Computed values

r²SCAN run on La2Rh6B (Fm-3m) finished: volume = 16.2 Å³ per atom
r2SCAN+U run on Mn₂OF₃ (Cmcm) finished: enthalpy of formation = -2.62 eV per atom
r2SCAN+rVV10 shifted to the HSE06 gap run on ZnPd(NH₃)₄(C₂O₄)₂·4H₂O (I222) finished: static index of refraction (electronic only) = 1.58, electronic contribution to the dielectric constant = 2.48, index of refraction at 589 nm = 1.59, double refraction at long wavelengths = 0.159, birefringence Δn at 589 nm = 0.168, Abbe number = 51
r2SCAN+rVV10 run on Ba₄P₂S (Fd3̄m) finished: enthalpy of formation = -1.48 eV per atom
r²SCAN run on NbCeGe₃ (P6₃/mmc) finished: volume = 20.4 Å³ per atom
r²SCAN run on LaNiRhSbP (P4/nmm) finished: volume-normalized absorption cross section of a small nanosphere in water (400–700 nm) = 15 μm²/μm³, volume-normalized absorption cross section of a small nanosphere in water (700–1350 nm) = 5.9 μm²/μm³
r²SCAN run on AlTi₆As₂ (P6̄2m) finished: V_zz at the Al nucleus = -1.20 ×10²¹ V/m², EFG asymmetry parameter η at the Al site = 0.00, magnitude of the Al quadrupole coupling constant = 4.27 MHz, highest-frequency Al NQR line = 1.28 MHz, V_zz at the As nucleus = 3.65 ×10²¹ V/m², EFG asymmetry parameter η at the As site = 0.00
r²SCAN run on CeTl₄S₄ (C2/m) finished: band gap E_g neglecting spin-orbit coupling (r2SCAN) = 0.79 eV